Relaxed structures from a DFT study of Be on Ga's site at the As core of the perfect 60° dislocation in GaAs (F-43m)

They can include metastable forms and reference structures, such as a clean host or a free molecule. Learned potentials proposed many of the starting structures, and made any amorphous part.

The defect in the dipole's cell (As288BeGa287, charge -1), relaxed in r2SCAN:
576
Lattice="18.9511 -19.7375 -0.8986 22.6495 19.7375 0.508 0 0 16.0337" pbc="T T T"
As 24.822 -0.431 -0.228
As 23.015 -3.707 0.013
Ga 18.324 -2.873 -0.001
Ga 25.32 -2.869 0.015
Ga 23.182 -6.17 0.141
As 16.087 -3.74 0.08
As 20.654 -16.859 0.208
Ga 23.039 -16.028 0.203
As 23.198 -13.559 0.234
Ga 25.565 -12.769 0.249
As 25.613 -10.276 0.23
Ga 20.932 -9.45 0.222
As 20.876 -6.989 0.163
As 27.961 -6.92 0.207
Ga 16.266 -6.175 0.223
As 30.338 -3.432 0.189
Ga 16.13 -16.033 0.267
As 16.282 -13.579 0.325
Ga 18.587 -12.736 0.264
As 18.627 -10.281 0.265
Ga 27.96 -9.442 0.27
Ga 30.302 -5.99 0.272
As 11.28 -0.588 0.285
Ga 14.074 -9.473 0.385
As 14.015 -7.054 0.388
Ga 11.656 -2.961 0.418
As 11.79 -10.284 0.51
Ga 32.878 -2.736 0.493
Ga 9.486 -6.349 0.619
As 7.172 -7.039 0.723
As 9.491 -3.969 0.744
As 40.433 -0.435 0.662
As 33.505 -0.314 0.735
Ga 35.917 0.449 0.692
As 36.466 2.871 0.836
Ga 5.182 -2.848 0.873
Ga 8.209 0.329 1.049
Ga 1.208 0.442 1.044
Ga 32.141 3.974 1.007
Ga 34.449 7.049 0.96
As 5.75 -0.441 1.064
As 8.847 2.749 1.136
As 29.905 3.114 1.143
As 32.135 6.362 1.059
Ga 11.394 3.427 1.23
As 11.326 5.99 1.246
Ga 27.564 7.081 1.239
Ga 29.82 10.291 1.163
Ga 13.653 6.918 1.32
As 13.661 9.444 1.274
As 27.527 9.501 1.256
Ga 16.003 10.271 1.346
Ga 22.974 10.283 1.349
Ga 25.337 13.593 1.338
Ga 25.443 3.746 1.411
As 18.402 6.148 1.405
As 25.315 6.192 1.352
Ga 20.706 6.98 1.401
As 20.67 9.444 1.375
As 23.031 12.74 1.378
As 16.066 12.762 1.353
Ga 18.426 13.559 1.395
As 25.513 16.043 1.417
As 14.385 -0.531 1.453
As 16.243 2.825 1.452
As 23.21 2.862 1.503
Ga 18.54 3.678 1.488
As 18.624 16.023 1.457
Ga 21 16.866 1.464
Ga 16.624 0.367 1.653
Ga 23.615 0.422 1.733
As 21.361 -0.44 1.75
As 28.275 -0.354 1.774
As 19.516 -3.714 2.024
Ga 21.79 -2.88 1.986
As 26.605 -3.655 2.064
Ga 14.922 -2.882 2.06
Ga 28.949 -2.768 2.121
Ga 30.27 0.907 2.065
Ga 19.546 -16.021 2.22
Ga 22.049 -12.734 2.239
As 22.098 -10.267 2.228
Ga 24.429 -9.454 2.224
As 17.421 -7.007 2.225
As 24.392 -6.976 2.161
Ga 19.699 -6.166 2.159
Ga 26.719 -6.136 2.186
As 17.207 -16.881 2.257
As 19.717 -13.562 2.261
Ga 15.187 -12.725 2.344
As 29.124 -10.323 2.293
Ga 17.487 -9.451 2.275
As 31.478 -6.885 2.307
As 15.204 -10.292 2.374
Ga 12.875 -6.252 2.409
As 12.754 -3.844 2.393
Ga 10.644 -9.513 2.537
Ga 33.855 -6.121 2.452
As 34.016 -3.634 2.504
As 10.619 -7.117 2.595
Ga 36.454 -2.86 2.567
As 36.974 -0.429 2.685
Ga 39.359 0.423 2.675
Ga 6.081 -6.2 2.752
Ga 8.474 -3.086 2.785
Ga 32.573 0.734 2.783
As 6.168 -3.771 2.852
Ga 35.467 3.793 2.861
As 35.545 6.215 2.942
As 2.284 -0.414 3.04
As 33.175 3.089 2.979
As 9.083 -0.725 3.084
Ga 4.672 0.431 3.059
As 5.218 2.861 3.103
Ga 7.671 3.615 3.131
Ga 30.999 7.121 3.086
As 30.969 9.522 3.144
Ga 28.761 3.908 3.165
As 7.769 6.11 3.16
As 28.72 6.315 3.226
Ga 10.152 6.879 3.228
As 12.671 2.696 3.303
As 24.115 9.459 3.346
Ga 12.491 10.317 3.256
Ga 26.396 10.311 3.276
As 26.431 12.746 3.326
Ga 13.156 0.218 3.387
As 26.598 2.917 3.421
Ga 14.986 3.625 3.416
As 14.879 6.117 3.351
As 21.882 6.16 3.41
Ga 17.204 6.963 3.395
Ga 24.159 7.009 3.36
As 17.18 9.443 3.36
Ga 19.508 10.264 3.378
As 19.574 12.731 3.396
Ga 21.904 13.566 3.392
Ga 24.44 16.892 3.436
As 19.762 2.856 3.518
Ga 22.034 3.702 3.491
As 22.102 16.024 3.457
As 17.884 -0.447 3.708
Ga 20.143 0.407 3.708
Ga 27.042 0.501 3.725
As 24.823 -0.432 3.78
As 23.016 -3.707 4.021
Ga 18.329 -2.877 4.006
Ga 25.32 -2.869 4.023
Ga 23.183 -6.171 4.15
As 16.091 -3.742 4.084
As 20.655 -16.858 4.216
Ga 23.039 -16.028 4.21
As 23.198 -13.559 4.242
As 25.613 -10.275 4.239
Ga 20.933 -9.45 4.23
As 20.876 -6.99 4.171
As 27.961 -6.921 4.215
Ga 16.268 -6.18 4.228
As 30.338 -3.432 4.197
Ga 16.13 -16.033 4.275
As 16.282 -13.579 4.334
Ga 25.565 -12.769 4.258
Ga 18.587 -12.737 4.273
As 18.628 -10.281 4.274
Ga 27.96 -9.444 4.278
Ga 30.302 -5.991 4.28
Ga 14.074 -9.473 4.393
As 14.015 -7.053 4.396
Ga 11.657 -3.019 4.422
As 11.16 -0.643 4.397
As 11.789 -10.284 4.518
Ga 32.878 -2.736 4.502
Ga 9.481 -6.363 4.627
As 7.167 -7.046 4.732
As 40.434 -0.435 4.668
As 33.505 -0.314 4.744
Ga 35.917 0.449 4.7
As 9.478 -3.982 4.75
As 36.466 2.871 4.845
Ga 5.178 -2.854 4.881
Ga 1.209 0.443 5.049
Ga 32.141 3.974 5.015
Ga 34.449 7.049 4.968
As 5.72 -0.44 5.074
Ga 8.153 0.325 5.059
As 8.833 2.742 5.145
As 32.135 6.362 5.067
As 29.904 3.114 5.151
Ga 27.563 7.079 5.247
Ga 29.818 10.286 5.171
Ga 11.371 3.44 5.271
As 11.322 5.996 5.259
Ga 13.656 6.918 5.332
As 13.66 9.444 5.282
As 27.525 9.499 5.264
Ga 25.336 13.592 5.346
Ga 25.443 3.745 5.419
As 18.405 6.151 5.414
As 25.314 6.19 5.36
Ga 20.709 6.982 5.41
As 20.67 9.445 5.383
Ga 16.003 10.271 5.355
Ga 22.974 10.283 5.358
As 23.031 12.74 5.387
As 16.066 12.761 5.361
Ga 18.426 13.558 5.403
As 25.508 16.043 5.425
As 16.252 2.83 5.469
As 23.209 2.861 5.511
Ga 18.551 3.682 5.498
As 18.624 16.023 5.465
Ga 21 16.866 5.471
As 14.444 -0.545 5.554
Ga 16.673 0.379 5.675
Ga 23.613 0.421 5.739
As 21.358 -0.44 5.756
As 28.274 -0.354 5.783
As 19.518 -3.715 6.032
Ga 21.792 -2.88 5.994
As 26.605 -3.656 6.072
Ga 14.938 -2.924 6.082
Ga 28.949 -2.768 6.13
Ga 30.269 0.907 6.075
Ga 19.547 -16.02 6.228
Ga 22.049 -12.734 6.248
As 22.098 -10.268 6.237
Ga 24.429 -9.454 6.233
As 17.421 -7.007 6.233
As 24.392 -6.976 6.17
Ga 19.7 -6.168 6.167
Ga 26.719 -6.137 6.195
As 17.208 -16.881 6.266
As 19.716 -13.561 6.27
As 29.124 -10.322 6.303
Ga 17.487 -9.452 6.283
As 31.478 -6.885 6.315
Ga 15.187 -12.725 6.352
As 15.204 -10.292 6.382
Ga 12.876 -6.26 6.419
As 12.755 -3.85 6.41
Ga 10.644 -9.516 6.545
Ga 33.856 -6.121 6.461
As 34.017 -3.634 6.512
As 10.618 -7.119 6.604
Ga 36.454 -2.86 6.576
As 36.975 -0.429 6.693
Ga 39.36 0.423 6.682
Ga 6.079 -6.204 6.761
Ga 8.469 -3.093 6.797
Ga 32.573 0.734 6.792
As 6.164 -3.774 6.861
Ga 35.467 3.793 6.869
As 2.276 -0.414 7.05
As 33.175 3.089 6.987
As 35.544 6.215 6.95
As 9.059 -0.727 7.091
Ga 4.659 0.436 7.076
As 5.215 2.863 7.113
Ga 7.668 3.616 7.146
Ga 30.999 7.12 7.095
Ga 28.761 3.908 7.173
As 7.768 6.11 7.17
As 28.72 6.315 7.234
Ga 10.15 6.882 7.245
As 30.968 9.52 7.153
As 12.674 2.698 7.323
Ga 12.491 10.318 7.266
Ga 26.396 10.309 7.285
As 26.429 12.744 7.334
As 26.597 2.917 7.43
Ga 14.992 3.629 7.433
As 14.88 6.12 7.362
As 21.883 6.161 7.419
Ga 17.206 6.964 7.405
Ga 24.16 7.009 7.368
As 17.181 9.444 7.369
As 24.114 9.458 7.354
Ga 19.509 10.264 7.387
As 19.573 12.731 7.405
Ga 21.903 13.566 7.401
Ga 24.437 16.891 7.445
Ga 13.158 0.226 7.453
As 19.765 2.857 7.529
Ga 22.036 3.704 7.5
As 22.1 16.024 7.466
As 17.898 -0.446 7.73
Ga 20.155 0.409 7.723
Ga 27.039 0.5 7.733
As 24.819 -0.432 7.789
As 23.014 -3.707 8.03
Ga 18.335 -2.879 8.017
Ga 25.319 -2.869 8.032
As 16.1 -3.75 8.107
As 20.654 -16.858 8.225
Ga 23.038 -16.027 8.223
As 25.613 -10.276 8.248
Ga 20.932 -9.45 8.239
As 20.875 -6.99 8.18
As 27.961 -6.921 8.224
Ga 16.271 -6.187 8.241
Ga 23.182 -6.17 8.159
As 30.338 -3.432 8.206
Ga 16.131 -16.033 8.283
As 16.282 -13.579 8.342
As 23.198 -13.559 8.252
Ga 25.565 -12.769 8.27
Ga 18.586 -12.735 8.282
As 18.626 -10.279 8.284
Ga 27.96 -9.444 8.289
Ga 30.302 -5.991 8.289
Ga 14.074 -9.476 8.402
As 14.016 -7.056 8.406
Ga 11.65 -3.019 8.437
As 11.14 -0.645 8.407
As 11.789 -10.285 8.527
Ga 32.878 -2.736 8.51
Ga 9.479 -6.366 8.636
As 7.165 -7.047 8.741
As 40.432 -0.435 8.678
Ga 35.918 0.449 8.709
As 9.473 -3.986 8.761
As 33.506 -0.314 8.752
Ga 5.175 -2.855 8.891
As 36.466 2.872 8.853
Ga 32.141 3.974 9.024
Ga 34.449 7.048 8.976
As 5.712 -0.44 9.083
Ga 8.142 0.324 9.076
Ga 1.207 0.443 9.061
As 32.135 6.362 9.076
As 8.833 2.738 9.155
As 29.904 3.114 9.16
Ga 29.817 10.284 9.18
Ga 11.375 3.432 9.3
As 11.323 5.992 9.271
Ga 13.655 6.919 9.345
Ga 27.563 7.078 9.256
As 13.66 9.445 9.291
As 27.525 9.498 9.273
Ga 25.443 3.745 9.428
As 18.405 6.152 9.424
As 25.314 6.19 9.369
Ga 20.709 6.982 9.419
As 20.67 9.445 9.392
Ga 16.003 10.271 9.364
Ga 22.974 10.283 9.367
As 23.03 12.74 9.395
As 16.066 12.762 9.37
Ga 18.426 13.559 9.412
Ga 25.335 13.591 9.355
As 25.506 16.042 9.434
As 16.252 2.832 9.482
As 23.21 2.862 9.52
Ga 18.551 3.684 9.508
As 18.624 16.024 9.474
Ga 21 16.866 9.481
As 14.441 -0.537 9.6
Ga 16.672 0.379 9.69
As 21.357 -0.439 9.773
As 28.274 -0.354 9.79
Ga 23.613 0.421 9.751
As 19.517 -3.714 10.046
Ga 21.791 -2.88 10.005
As 26.605 -3.655 10.08
Ga 14.936 -2.921 10.097
Ga 28.949 -2.768 10.138
Ga 30.269 0.907 10.082
Ga 19.546 -16.021 10.238
As 22.098 -10.268 10.245
Ga 24.429 -9.453 10.242
As 24.392 -6.976 10.179
Ga 19.699 -6.167 10.177
Ga 26.718 -6.136 10.203
As 17.207 -16.881 10.274
As 19.716 -13.561 10.278
Ga 22.049 -12.734 10.257
As 29.124 -10.324 10.313
Ga 17.487 -9.449 10.295
As 17.42 -7.003 10.251
As 31.478 -6.886 10.324
Ga 15.188 -12.726 10.361
As 15.205 -10.293 10.39
Ga 12.874 -6.258 10.428
As 12.753 -3.848 10.421
Ga 33.855 -6.121 10.47
As 34.017 -3.634 10.521
Ga 10.644 -9.515 10.555
As 10.617 -7.119 10.614
Ga 36.454 -2.86 10.585
As 36.975 -0.429 10.702
Ga 39.36 0.423 10.692
Ga 6.078 -6.203 10.77
Ga 8.466 -3.089 10.807
Ga 32.573 0.734 10.8
As 6.162 -3.774 10.87
Ga 35.467 3.793 10.878
As 33.175 3.089 10.996
As 35.544 6.215 10.959
As 9.055 -0.727 11.098
As 2.278 -0.414 11.059
Ga 4.661 0.435 11.091
As 5.217 2.863 11.122
Ga 30.999 7.12 11.104
Ga 7.672 3.612 11.16
Ga 28.761 3.908 11.182
As 7.77 6.108 11.179
As 28.72 6.315 11.243
As 30.968 9.52 11.162
As 12.678 2.684 11.346
Ga 10.152 6.877 11.259
Ga 12.491 10.317 11.276
Ga 26.395 10.309 11.294
As 26.429 12.744 11.343
As 26.598 2.917 11.439
Ga 14.986 3.631 11.447
As 14.88 6.122 11.372
As 21.882 6.161 11.428
Ga 17.204 6.965 11.414
Ga 24.16 7.009 11.377
As 17.181 9.445 11.377
As 24.114 9.458 11.363
Ga 19.509 10.265 11.396
As 19.574 12.732 11.414
Ga 21.903 13.567 11.41
As 19.763 2.859 11.539
Ga 22.035 3.703 11.509
As 22.101 16.025 11.475
Ga 24.439 16.892 11.456
Ga 13.209 0.213 11.552
Ga 20.142 0.41 11.737
Ga 27.041 0.5 11.742
As 17.883 -0.443 11.751
As 24.822 -0.431 11.798
As 23.016 -3.707 12.039
Ga 18.326 -2.874 12.026
Ga 25.32 -2.869 12.04
As 16.087 -3.731 12.131
As 20.654 -16.859 12.233
Ga 23.038 -16.028 12.231
Ga 20.932 -9.45 12.247
As 20.876 -6.99 12.189
As 27.961 -6.92 12.232
Ga 23.182 -6.17 12.167
As 30.338 -3.432 12.214
Ga 16.13 -16.033 12.292
As 23.198 -13.559 12.26
Ga 25.565 -12.77 12.277
Ga 18.586 -12.736 12.29
As 18.627 -10.281 12.292
As 25.613 -10.276 12.256
Ga 27.96 -9.442 12.296
Ga 16.264 -6.171 12.255
Ga 30.302 -5.99 12.297
As 16.282 -13.579 12.351
Ga 14.075 -9.475 12.409
As 14.016 -7.056 12.413
As 11.138 -0.644 12.41
As 11.79 -10.284 12.536
Ga 11.65 -3.015 12.454
Ga 32.878 -2.736 12.518
Ga 9.478 -6.362 12.647
As 7.165 -7.046 12.749
As 40.434 -0.435 12.688
Ga 35.917 0.449 12.717
As 9.473 -3.983 12.769
As 33.505 -0.314 12.76
Ga 5.179 -2.851 12.902
As 36.466 2.871 12.862
Ga 32.141 3.974 13.032
Ga 34.449 7.049 12.985
As 5.724 -0.439 13.093
Ga 8.165 0.318 13.101
Ga 1.209 0.443 13.072
As 32.135 6.362 13.084
As 8.844 2.737 13.164
As 29.905 3.114 13.168
Ga 29.817 10.286 13.189
Ga 11.4 3.419 13.337
As 11.325 5.984 13.282
Ga 27.562 7.079 13.265
As 13.66 9.444 13.3
As 27.525 9.498 13.282
Ga 25.443 3.745 13.437
As 18.405 6.153 13.432
As 25.314 6.191 13.377
Ga 13.652 6.917 13.355
Ga 20.708 6.983 13.428
As 20.671 9.446 13.4
Ga 16.002 10.271 13.374
Ga 22.974 10.284 13.375
As 23.031 12.74 13.404
As 16.066 12.761 13.378
Ga 18.426 13.558 13.421
Ga 25.336 13.593 13.365
As 25.51 16.043 13.444
As 16.249 2.834 13.489
As 23.209 2.862 13.529
Ga 18.543 3.684 13.516
As 18.624 16.023 13.482
Ga 21.001 16.866 13.49
As 14.363 -0.468 13.749
Ga 16.618 0.372 13.697
As 21.359 -0.439 13.778
As 28.275 -0.354 13.799
Ga 23.614 0.422 13.758
Ga 21.79 -2.88 14.012
As 19.516 -3.713 14.052
As 26.606 -3.655 14.089
Ga 14.907 -2.858 14.106
Ga 28.949 -2.768 14.146
Ga 30.269 0.908 14.091
Ga 19.546 -16.021 14.246
Ga 24.429 -9.453 14.249
As 24.392 -6.976 14.187
Ga 19.698 -6.165 14.184
Ga 26.719 -6.136 14.212
As 17.207 -16.881 14.283
As 19.716 -13.562 14.286
Ga 22.049 -12.734 14.265
As 22.098 -10.267 14.254
As 29.123 -10.32 14.319
Ga 17.487 -9.45 14.301
As 17.42 -7.005 14.254
As 31.478 -6.885 14.332
Ga 15.187 -12.725 14.37
As 15.204 -10.291 14.399
Ga 12.877 -6.254 14.433
As 12.753 -3.851 14.435
Ga 33.856 -6.12 14.478
As 34.017 -3.634 14.529
Ga 10.643 -9.513 14.564
As 10.62 -7.117 14.622
Ga 36.454 -2.86 14.593
As 36.974 -0.429 14.71
Ga 39.359 0.423 14.701
Ga 6.084 -6.194 14.778
Ga 8.484 -3.069 14.819
Ga 32.573 0.734 14.809
As 6.177 -3.764 14.878
Ga 35.467 3.793 14.886
As 33.175 3.089 15.004
As 35.545 6.215 14.967
As 9.127 -0.714 15.111
As 2.283 -0.414 15.069
Ga 4.67 0.431 15.101
As 5.218 2.861 15.13
Ga 30.999 7.121 15.112
Ga 7.672 3.611 15.159
Ga 28.761 3.908 15.19
As 7.771 6.108 15.186
As 30.968 9.521 15.17
As 12.675 2.564 15.341
As 28.72 6.315 15.251
Ga 10.153 6.884 15.259
Ga 12.491 10.319 15.283
Ga 26.397 10.313 15.302
As 26.598 2.917 15.447
Ga 14.938 3.6 15.441
As 14.873 6.102 15.378
As 21.882 6.161 15.436
Ga 17.195 6.955 15.421
Ga 24.16 7.01 15.385
As 17.178 9.438 15.386
As 24.116 9.46 15.372
Ga 19.506 10.262 15.404
As 19.573 12.729 15.422
As 26.434 12.748 15.351
Ga 21.903 13.566 15.418
Be 13.143 0.258 15.48
As 19.762 2.858 15.545
Ga 22.033 3.703 15.517
As 22.102 16.024 15.484
Ga 24.44 16.892 15.464
As 17.889 -0.444 15.742
Ga 20.145 0.408 15.74
Ga 27.041 0.5 15.75
